With GGA-PBEsol, we obtain for Al₅PSb₄ [I-4, tetragonal] (+1.2% biaxial strain in the (001) plane) an E(ε) − E(0) of 2.037 meV/atom and a half-trace of the in-plane stress tensor (compression negative) of 1.007 GPa.
Calculations on Hg₂Li₂PSb [R3m, rhombohedral] (-1.5% uniaxial strain along [1-100], other dimensions held) with PET-MAD-S 1.6 (machine-learned potential) yield an E(ε) − E(0) of 1.112 meV/atom and a uniaxial tensile stress (negative in compression) of -1.123 GPa.
With r²SCAN, we obtain for antiperovskite SnCa₃O (+2.25% biaxial strain in the (110) plane) an E(ε) − E(0) of 9.918 meV/atom and a half-trace of the in-plane stress tensor (compression negative) of 3.031 GPa.
Calculations on Al₂Te₅ [Cmc2₁, orthorhombic] (+1% biaxial strain in the (001) plane) with PET-OMAD-S+D3(BJ) (machine-learned potential) yield an E(ε) − E(0) of 1.107 meV/atom and a half-trace of the in-plane stress tensor (compression negative) of 0.571 GPa.